Calculations on Pb6STe5 (space group C2/m) (+2% biaxial strain in the (010) plane, other dimensions held) with GFN1-xTB (tight binding) yield an energy relative to the unstrained structure of 15.11 meV atom⁻¹ and an average in-plane stress (tensile positive) of 4.051 GPa.
With PBEsol, we obtain for CaAg2 (space group Imma) (+2% biaxial strain in the (001) plane) an energy relative to the unstrained structure of 3.326 meV atom⁻¹ and an average in-plane stress (tensile positive) of 1.173 GPa.
Calculations on Ti2Cu3 (space group Cmcm) (+4.5% [001]/[100] shear strain) with MACE-MPA-0 (machine-learned potential) yield an energy relative to the unstrained structure of 5.302 meV atom⁻¹ and a τ of 2.665 GPa.
Calculations on stannite-type Cu2HgSnTe4 (uniaxial [001] strain of -2.4%) with PET-OMat-S (machine-learned potential) yield an energy relative to the unstrained structure of 1.498 meV atom⁻¹ and a uniaxial tensile stress (negative in compression) of -0.626 GPa.
Calculations on Hg2Cd3S4Te (space group R3m) (+2.25% biaxial strain in the (10-10) plane) with r2SCAN yield an energy relative to the unstrained structure of 5.489 meV atom⁻¹ and an average in-plane stress (tensile positive) of 1.569 GPa.
Calculations on monoclinic NbTe2 (space group C2/m) (+4.5% biaxial strain in the (010) plane, other dimensions held) with MACE-MPA-0 (machine-learned potential) yield an energy relative to the unstrained structure of 20.99 meV atom⁻¹ and an average in-plane stress (tensile positive) of 2.138 GPa.
With PET-MAD-S 1.6 (machine-learned potential), we obtain for BaCaN4 (space group C2) (+4.5% shear strain between [001] and [010]) an energy relative to the unstrained structure of 3.454 meV atom⁻¹ and a τ of 1.542 GPa.
Calculations on Pt2Al (space group Pmma) (biaxial ε_∥ = +3%, (001) plane) with PET-OMAD-S (machine-learned potential) yield an energy relative to the unstrained structure of 27.61 meV atom⁻¹ and an average in-plane stress (tensile positive) of 9.739 GPa.
Calculations on ZnTl3AsSe4 (space group P1) (biaxial ε_∥ = -1%, (001) plane) with CHGNet 0.3.0 (machine-learned potential) (remark: doubtful: it relaxed to a cell whose proportions differ from the given one's by over 8%) yield an energy relative to the unstrained structure of 0.149 meV atom⁻¹ and an average in-plane stress (tensile positive) of -0.094 GPa.
With MACE-MPA-0 (machine-learned potential), we obtain for CaPd4O8 (space group R-3m) (biaxial ε_∥ = -1.5%, (0001) plane) an energy relative to the unstrained structure of 4.937 meV atom⁻¹ and an average in-plane stress (tensile positive) of -3.655 GPa.
With Tersoff (force field), we obtain for GeSi5 (space group P-3m1) (uniaxial [0001] strain of -1%) an energy relative to the unstrained structure of 1.058 meV atom⁻¹ and a uniaxial tensile stress (negative in compression) of -1.655 GPa.
Calculations on ordered TaSe0.25S2.75 (space group Pm) (biaxial ε_∥ = -2%, (010) plane) with r2SCAN+D3(BJ) yield an energy relative to the unstrained structure of 7.183 meV atom⁻¹ and an average in-plane stress (tensile positive) of -3.143 GPa.
Calculations on CsHgNO3Cl2 (space group P6_3/mmc) (biaxial ε_∥ = +1%, (10-10) plane) with PBEsol yield an energy relative to the unstrained structure of 0.035 meV atom⁻¹ and an average in-plane stress (tensile positive) of 0.186 GPa.
With PET-MAD-S 1.6 (machine-learned potential), we obtain for Hf2CSe (space group P6_3/mmc) (biaxial ε_∥ = +2.4%, (0001) plane) an energy relative to the unstrained structure of 17.73 meV atom⁻¹ and an average in-plane stress (tensile positive) of 7.323 GPa.
With r2SCAN+D3(BJ), we obtain for Hf4SnS3Se7 (space group P3m1) (uniaxial [1-100] strain of -1.6%) an energy relative to the unstrained structure of 2.563 meV atom⁻¹ and a uniaxial tensile stress (negative in compression) of -2.039 GPa.
Calculations on Cu3Ge (space group Pm-3m) (+2.25% [001]/[110] shear strain) with MACE-MPA-0 (machine-learned potential) yield an energy relative to the unstrained structure of 0.737 meV atom⁻¹ and a τ of 0.816 GPa.
Calculations on α-PbO2-type SnO2 (biaxial ε_∥ = -4.5%, (100) plane) with rigid-ion Morse (force field) yield an energy relative to the unstrained structure of 48.57 meV atom⁻¹ and an average in-plane stress (tensile positive) of -15.40 GPa.
With r2SCAN, we obtain for Zn3CdHgSeTe4 (space group Pm) (uniaxial [010] strain of -3%) an energy relative to the unstrained structure of 4.515 meV atom⁻¹ and a uniaxial tensile stress (negative in compression) of -1.590 GPa.
Calculations on m-ZrO2 (+6.75% [100]/[010] shear strain) with PET-OMat-S (machine-learned potential) yield an energy relative to the unstrained structure of 19.19 meV atom⁻¹ and a τ of 7.382 GPa.
With PET-OMAD-S (machine-learned potential), we obtain for Ga5AlN2As4 (space group Cm) (uniaxial [001] strain of -3%) an energy relative to the unstrained structure of 7.877 meV atom⁻¹ and a uniaxial tensile stress (negative in compression) of -4.652 GPa.
Calculations on Nb2TiMo (space group P4/mmm) (uniaxial [001] strain of +0.5%) with CHGNet 0.3.0 (machine-learned potential) yield an energy relative to the unstrained structure of 0.087 meV atom⁻¹ and a uniaxial tensile stress (negative in compression) of 0.315 GPa.
With PET-OMat-S (machine-learned potential), we obtain for SiO2 (space group P6_322) (-2.4% strain along [0001], no Poisson relaxation) an energy relative to the unstrained structure of 6.755 meV atom⁻¹ and a uniaxial tensile stress (negative in compression) of -5.600 GPa.
Calculations on CdSnO2 (space group Pmn2_1) (uniaxial [010] strain of -0.75%) with rev-vdW-DF2 yield an energy relative to the unstrained structure of 0.191 meV atom⁻¹ and a uniaxial tensile stress (negative in compression) of -0.292 GPa.
Calculations on TaNb3Ni8 (space group P3m1) (+0.5% biaxial strain in the (10-10) plane) with PET-OMAD-S (machine-learned potential) yield an energy relative to the unstrained structure of 0.589 meV atom⁻¹ and an average in-plane stress (tensile positive) of 1.525 GPa.
Calculations on Ga4B3As7 (space group R3m) (-2% biaxial strain in the (0001) plane) with PET-OMAD-S+D3(BJ) (machine-learned potential) yield an energy relative to the unstrained structure of 8.298 meV atom⁻¹ and an average in-plane stress (tensile positive) of -3.755 GPa.
With PET-OMAD-S (machine-learned potential), we obtain for CdO (space group Fm-3m) (+1.5% uniaxial strain along [001]) an energy relative to the unstrained structure of 1.145 meV atom⁻¹ and a uniaxial tensile stress (negative in compression) of 1.850 GPa.
Calculations on CdF2 (space group Pnma) (biaxial ε_∥ = +1%, (010) plane) with r2SCAN yield an energy relative to the unstrained structure of 0.922 meV atom⁻¹ and an average in-plane stress (tensile positive) of 1.557 GPa.
With SevenNet-0 (machine-learned potential), we obtain for Pt9LiAg2 (space group P-3m1) (biaxial ε_∥ = +1.6%, (0001) plane) an energy relative to the unstrained structure of 5.338 meV atom⁻¹ and an average in-plane stress (tensile positive) of 3.235 GPa.
With EAM (force field), we obtain for FeCoNi2 (space group I4/mmm) (-1.2% biaxial strain in the (001) plane) an energy relative to the unstrained structure of 1.403 meV atom⁻¹ and an average in-plane stress (tensile positive) of -1.829 GPa.
Calculations on Li2SiO3 (space group Cmc21) (+3.6% uniaxial strain along [010], other dimensions held) with PBEsol yield an energy relative to the unstrained structure of 4.385 meV atom⁻¹ and a uniaxial tensile stress (negative in compression) of 4.419 GPa.
Calculations on BaCd2P2 (space group P-3m1) (biaxial ε_∥ = +1.5%, (11-20) plane) with r2SCAN yield an energy relative to the unstrained structure of 3.997 meV atom⁻¹ and an average in-plane stress (tensile positive) of 1.679 GPa.
With PET-MAD-S 1.6 (machine-learned potential), we obtain for Zn2Hg2SSe3 (space group P3m1) (biaxial ε_∥ = +0.8%, (0001) plane) an energy relative to the unstrained structure of 0.958 meV atom⁻¹ and an average in-plane stress (tensile positive) of 0.752 GPa.